According to r²SCAN's bands with HSE06's correction to the gap (with spin-orbit coupling), KNbSe₂ [P6₃/mmc, no. 194] (temperature: 600, doping: 19) has a calculated band gap with SOC (negative for band overlap) of 1.22 eV.